{"compound": "alpha-Al2O3", "space_group": "R-3c", "system": "interstitial H, charge 0, spin 1/2, about S6 symmetry, nucleus: Al with 6 O at 1.85 to 1.97 Å, 5.51 Å from the atom with the most spin, mean of 6 alike", "method": "DD-PBE0 on HSE06 geometries", "remark": "this charge is never the stable one; the isotropic part lacks core polarization", "isotropic ²⁷Al hyperfine coupling a [MHz]": 1.07, "axial ²⁷Al hyperfine coupling b (A∥ = a + 2b) [MHz]": 0.13}
{"compound": "aluminum nitride", "system": "vacant nitrogen site (Va_N), charge 0, spin 1/2, about Cs symmetry, nucleus: Al with 3 N at 1.88 to 1.90 Å, with the most spin", "method": "HSE06", "remark": "the isotropic part lacks core polarization", "isotropic ²⁷Al hyperfine coupling a [MHz]": 195, "axial ²⁷Al hyperfine coupling b (A∥ = a + 2b) [MHz]": 15.2}